First-principles data

According to DFT (r2SCAN), BeCdSe2 (1 0 0) (space group Pmn21, #31) (thickness t = 5.8 Å) has a calculated energy gap of 2.58 eV.

At the DFT (r2SCAN) level, Si at the Ga position (next to 2 As and 2 Sb) in Ga2Al2AsSb3 (space group Pmm2, #25) (1/8 substitution) shows a lattice parameter a of 4.324 Å, a b of 8.502 Å, a c-axis lattice parameter of 5.989 Å, an avg. dopant–NN distance (4 neighbors) of 2.556 Å and an atomic volume change ΔΩ/Ω_0 of 0.131 %.

At the DFT (r2SCAN) level, Y8Nb4Ir16GaSi11 (space group Imm2, #44) shows a lattice parameter a of 8.182 Å, a b of 8.200 Å and a c-axis lattice parameter of 20.76 Å.

At the HLE17 level, CrClBr2 (space group C2/m, #12) shows an electron effective mass m* of 1.95 m_e.

At the optB86b-vdW level, Mo at the Mg position (4-fold site) in hexagonal Mg3BN3 (1/24 substitution) shows a total magnetization of the cell of 2 Bohr magnetons and a maximum site-projected spin moment of 1.161 Bohr magnetons.

At the DFT (PBEsol) level, Au3Sn3Bi2Sb (space group P1, #1) shows a N(E) within ~0.4 eV of E_F of 0.462 states/eV per atom and an E_mix (ref. AuSnSb and AuSnBi, both R3) of -0.447 meV per atom.

According to HSE06+D3(BJ), a 2D sheet of TiGeTe4 (space group Cmc21, #36) (thickness 1 layer) has an electron affinity χ of 3.89 eV.

At the hybrid DFT (HSE06) level, Bi at the vanadium position in shcherbinaite (V2O5) (1/8 substitution) (remark: doubtful: it relaxed to a cell whose proportions differ from the given one's by over 8%) shows a substitution energy of 7.55 eV.

According to DFT (PBEsol), P at the S position in CuAlSSe (space group I212121, #24) (1/8 substitution) (remark: doubtful: the moment doesn't fit the electron count, so bands are partly filled on this k-mesh) has a total magnetization of the cell of 0.815 Bohr magnetons and a maximum site-projected spin moment of 0.117 Bohr magnetons.

According to PET-OMat-S (machine-learned potential), TaCo4Al3 (space group I4/mmm, #139) has a bulk modulus B_0 of 178 GPa.

According to DFT (PBEsol), Fe2Pd5 (space group C2/c, #15) (remark: without LO-TO splitting) has a highest optical phonon frequency at Γ of 239 cm-1.

According to hybrid DFT (HSE06), the (010) surface of Ag2Te2S (space group C2/m) (6.4 Å film) (remark: doubtful) has a N(E) within ~0.2 eV of E_F of 0.346 states/eV per atom.

According to DFT (r2SCAN), Zn4S3Se (space group Cm) has an atomic volume of 20.3 A^3/atom.

According to DFT (PBEsol), Mg2YGa4 (0 0 1) (space group C2/c, #15) (thickness t = 8.7 Å) has a vacuum work function of 3.93 eV.

At the hybrid DFT (HSE06) level, C substituting for S in TiS2 (space group I41/amd) (1 in 16) shows a calculated gap between the highest occupied and lowest unoccupied levels of 0.000 eV.

At the MACE-MPA-0 (machine-learned potential) level, neutral Li in an interstitial position in Sn12GeSiO16 (space group P3m1, #156) (30-atom cell, chemical potentials of the pure elements) shows a formation energy E_f of -0.86 eV.

According to hybrid DFT (HSE06), B at the C position in MgHf2C (space group R3m, #160) (1/7 substitution) has a N(E) within ~0.4 eV of E_F of 0.496 states/eV per atom.

According to MS2, W2MoN3 (space group P-6m2, #187) has a N(E) within ~0.4 eV of E_F of 0.520 states/eV per atom.

At the DFT (PBEsol) level, Ge substituting for P in Sc6P2As3Sb (space group C2/m) (1 in 6) (remark: doubtful: it relaxed to a cell whose proportions differ from the given one's by over 8%) shows a N(E) within ~0.4 eV of E_F of 0.222 states/eV per atom.

According to DFT (r2SCAN), Bi at the Sb position in Mn2Pd4SnSb (space group R-3m, #166) (1/4 substitution) has a lattice parameter a of 4.547 Å, a c-axis lattice parameter of 22.33 Å, an avg. dopant–NN distance (8 neighbors) of 2.895 Å and an atomic volume change ΔΩ/Ω_0 of 1.082 %.

According to hybrid DFT (HSE06), V2Pd (space group P4/nmm, #129) has a calculated energy gap of 0.00 eV.

At the DFT (PBEsol) level, Cd at the Ta position in hexagonal TaB2 (1/24 substitution) shows a substitution energy of 4.68 eV.

According to AK13, Al3In5O12 (space group Imm2) has a calculated energy gap of 2.35 eV.

According to DFT (r2SCAN), F substituting for O (site 3 of 6) in Sc2ZnVO6 (space group P1) (1 in 18) has a substitution energy of -0.67 eV.

At the DFT (r2SCAN) level, a neutral Sn vacancy (site 1 of 6) in Sn3SiGe4 (space group Cm) (48-atom cell, from the pure elements) (remark: doubtful: a label or description may not fit the structure that was computed) shows a formation energy E_f of 2.08 eV.

At the rVV10 level, a 2D sheet of ZrSnSe4 (space group Pmn21, #31) (3-layer) shows a vacuum work function of 5.97 eV.

At the DFT (r2SCAN) level, V2Ti2O7 (0 1 0) (space group C2/m, #12) (thickness t = 12.8 Å) shows a vacuum work function of 4.72 eV.

At the DFT (PBEsol) level, Pu2O2S (11-20) (space group P-3m1, #164) (thickness t = 7.6 Å) (remark: doubtful: the result may have an error that comes from the set-up or the analysis) shows a maximum site-projected spin moment of 4.132 Bohr magnetons.

At the mBEEF level, W at the Zr position (site 1 of 2) in HfZr2TiN4 (space group P4mm, #99) (1/8 substitution) (remark: doubtful: it includes the strain energy of another functional's geometry) shows a substitution energy of 4.05 eV.

According to hybrid DFT (HSE06), TaAu4 (1 1 0) (space group I4/mmm, #139) (thickness t = 4.1 Å) has a calculated energy gap of 0.00 eV.

According to DFT (r2SCAN), K2MnI5 (1 0 0) (space group I4mm, #107) (thickness t = 8.3 Å) has a surface energy σ of 0.08 J/m2.

At the hybrid DFT (HSE06) level, a (100) slab of AgCu4Al2 (roughly 8 angstroms thick, using the ordered phase's crystallographic axes, outermost silver atoms replaced by rhodium) shows a calculated energy gap of 0.00 eV.